Computed values

InCu3O2 (R-3m) by HSE06 (remark: doubtful: it includes the strain energy of another functional's geometry) → ΔEf -0.45 eV/atom
monoclinic Sc5Rh (No. 12) by r2SCAN+D3(BJ) → V/N 21.6 A^3/atom
monoclinic Fe2As2O7 (No. 12) by CHGNet 0.3.0 (machine-learned potential) (remark: doubtful: it relaxed to a cell whose proportions differ from the given one's by over 8%) → V/N 12.7 A^3/atom
SrMgPt2Si2 (P-3m1) by HSE06 → V/N 19.2 A^3/atom
trigonal HgZn2SSe2 (No. 156) by PET-MAD-S 1.6 (machine-learned potential) → G_VRH 23.17 GPa, E_Hill 61.38 GPa, C11 88.81 GPa, C12 39.64 GPa, C13 38.82 GPa, C33 116.0 GPa
tetragonal Ti4AuIn3 (No. 123), on the lattice of Zr4AuIn3 by PBEsol (remark: doubtful) → λ 0.350
rhombohedral In7NAs6 (No. 160) by SevenNet-l3i5 (machine-learned potential) → min. optical phonon freq. at Γ (imag. as negative) 22.78 cm^-1
monoclinic CsAsF4 (cesium tetrafluoroarsenite) (No. 5) by PBEsol → b 4.957 angstrom, c 6.770 angstrom, calculated density 3.686 g/cm³, average nearest-neighbor distance 2.037 angstrom, avg. distance from Cs to its 10 NNs 3.235 angstrom
cubic RuNi3Si8 (No. 221), +1.6% biaxial strain in the (001) plane by PBEsol (remark: doubtful) → strain energy per atom 2.856 meV per atom
Cu2CdSiSe4 (Pmn21), +2% uniaxial strain along [100] by HSE06 → theoretical min. direct gap 1.545 eV, strain energy per atom 1.956 meV per atom, uniaxial stress (tension positive) 1.382 GPa
orthorhombic ordered Mg0.25Zn0.75Se0.75Te0.25 (No. 25) by TPSS → ΔEf -0.76 eV/atom
tetragonal YNi2Ga2C (No. 123) by HISS → theoretical band-gap energy 0.00 eV
trigonal Sn2Ge9Si (No. 156) by PBEsol (remark: without LO-TO splitting) → highest phonon wavenumber at q = 0 (without LO–TO splitting) 368 cm^-1
trigonal CaAl2Ge2O8 (No. 147) by PBEsol → me* 0.44 m0
rhombohedral ordered Ga0.5Al0.5P0.5As0.5 (No. 160), -3% uniaxial strain along [0001] by PBEsol → strain energy per atom 8.803 meV per atom, uniaxial stress (tension positive) -4.244 GPa
monoclinic La2HfO5 (No. 15) by r²SCAN (remark: doubtful: two programs disagree under PBEsol) → cell length a 11.72 angstrom
BaOsO3 (Pm-3m), at 4 GPa by CHGNet 0.3.0 (machine-learned potential) → V/N 13.1 A^3/atom
tetragonal Zr2CoAs4 (No. 115) by HSE12s+SOC → density of states N(E) averaged over approximately EF ± 0.2 eV 0.367 states/eV per atom
monoclinic Pb2CdSnTe4 (No. 10) by SCAN → V/N 32.0 A^3/atom
cubic Hg3PbSe4 (No. 215) by PBEsol → V/N 31.3 A^3/atom
triclinic LiTe (No. 2) by PBEsol → V/N 26.7 A^3/atom
hexagonal Y2Cu2Te (No. 187) by LDA → ΔEf -0.73 eV/atom
monoclinic Hf5ZrGa3N3 (No. 8) by PBEsol → ΔEf -1.21 eV/atom
Zr3Se5Te (P3m1) by r2SCAN+rVV10 → V/N 26.5 A^3/atom